DFT results

crystal	symmetry	method	result
MnKTe2	I-4m2	r²SCAN+rVV10	n(K 3p) per atom summed over filled states 6.0; occupied K 3p band center relative to the Fermi level -14.04 eV; n(Mn 3d) per atom summed over filled states 5.4; occupied Mn 3d band center relative to the Fermi level -3.19 eV; n(Te 5s) per atom summed over filled states 1.8; occupied Te 5s band center relative to the Fermi level -10.54 eV
Sc3Bi	I4/mmm	r²SCAN	n(Sc 3d) per atom summed over filled states 1.9; occupied Sc 3d band center relative to the Fermi level -1.25 eV; n(Bi 6s) per atom summed over filled states 1.7; occupied Bi 6s band center relative to the Fermi level -11.74 eV; n(Bi 6p) per atom summed over filled states 3.9; occupied Bi 6p band center relative to the Fermi level -3.53 eV
Sr6Te3Se2S	C2/m	r²SCAN+rVV10	n(Te 5s) per atom summed over filled states 1.8; occupied Te 5s band centre relative to the VBM -9.67 eV; n(Te 5p) per atom summed over filled states 5.4; occupied Te 5p band centre relative to the VBM -1.22 eV; n(Se 4p) per atom summed over filled states 5.4; occupied Se 4p band centre relative to the VBM -1.77 eV
PtNbZr2	P4/mmm	r²SCAN	n(Zr 4d) per atom summed over filled states 3.0; occupied Zr 4d band center relative to the Fermi level -2.00 eV; n(Nb 4d) per atom summed over filled states 4.4; occupied Nb 4d band center relative to the Fermi level -1.34 eV; n(Pt 5d) per atom summed over filled states 8.9; occupied Pt 5d band center relative to the Fermi level -3.94 eV
Cr2GaRbO8	C2/m	r²SCAN	n(Cr 3d) per atom summed over filled states 3.9; occupied Cr 3d band centre relative to the VBM -3.63 eV; n(O 2p) per atom summed over filled states 4.7; occupied O 2p band centre relative to the VBM -2.13 eV
CaCuScTe2S	Cmcm	r²SCAN	n(Te 5p) per atom summed over filled states 4.9; occupied Te 5p band centre relative to the VBM -2.76 eV; n(S 3p) per atom summed over filled states 5.1; occupied S 3p band centre relative to the VBM -4.09 eV
AlCa12Sr3	P4/mmm	r²SCAN	n(Al 3p) per atom summed over filled states 3.7; occupied Al 3p band center relative to the Fermi level -1.13 eV
C10H10N2O8S2Zn	P-1	r²SCAN+rVV10	n(C 2p) per atom summed over filled states 2.7; occupied C 2p band centre relative to the VBM -4.73 eV; n(O 2p) per atom summed over filled states 4.9; occupied O 2p band centre relative to the VBM -2.61 eV; n(S 3p) per atom summed over filled states 1.2; occupied S 3p band centre relative to the VBM -5.79 eV
ZnPd7Ba2P3	I-4m2	r²SCAN	n(P 3p) per atom summed over filled states 3.9; occupied P 3p band center relative to the Fermi level -3.35 eV
AgPt4Ca2Si3	P-4m2	r²SCAN	n(Pt 5d) per atom summed over filled states 9.1; occupied Pt 5d band center relative to the Fermi level -3.99 eV; n(Ag 4d) per atom summed over filled states 9.8; occupied Ag 4d band center relative to the Fermi level -5.09 eV; n(Si 3p) per atom summed over filled states 3.1; occupied Si 3p band center relative to the Fermi level -4.06 eV
ZnRu2Hf	P4/mmm	r²SCAN	n(Hf 5d) per atom summed over filled states 3.0; occupied Hf 5d band center relative to the Fermi level -2.87 eV; n(Ru 4d) per atom summed over filled states 7.6; occupied Ru 4d band center relative to the Fermi level -2.14 eV; n(Zn 3d) per atom summed over filled states 9.9; occupied Zn 3d band center relative to the Fermi level -6.85 eV
TlRbCsBr3	P2_1/m	r²SCAN+rVV10	n(Tl 6p) per atom summed over filled states 0.8; n(Br 4p) per atom summed over filled states 5.6; occupied Br 4p band centre relative to the VBM -1.17 eV